compound & system & theory & remark & result \\
\hline
a-SiO$_{2}$ (1.4 free OH nm⁻²) & etch step (*O)3Si(OH) + HF(g) + HF(g) → (*O)3SiF + HF(g) + H2O(g) (HF replacing OH, with a second HF as the proton's relay), Si center with Si-O distances of 1.62, 1.64, 1.64 and 1.66 Å before reaction, 1.62 Å bond cleaved, 1.45 nm² simulation cell & HSE06-D3(BJ)//r2SCAN+rVV10 & r2SCAN+rVV10 missed its lab check on barriers; one patch of a glass that a learned potential made; one site of one small amorphous model; other bonds change too; the surface is metastable, as it has a lower form & activation energy from the adsorbed state 0.71 eV; relative TS energy (separated reactants = 0) -0.19 eV; reverse barrier from the adsorbed products 0.92 eV; effective activation energy E$_{a}$,eff (largest rise from any state to any subsequent state, desorption included) 0.72 eV \\
otherwise H-covered Si(001)-2×1 & reaction SiH3Cl(g) → SiH2Cl* + H* (dissociative adsorption) at the two atoms of one dimer (bare Si and bare Si), 2.36 nm² cell & HSE06-D3(BJ)//r2SCAN+rVV10 with a CCSD(T) cluster correction & r2SCAN+rVV10 missed its lab check on barriers & activation energy from the adsorbed state 0.13 eV; saddle-point energy relative to the separated reactants -0.21 eV; activation energy for the back reaction 2.22 eV \\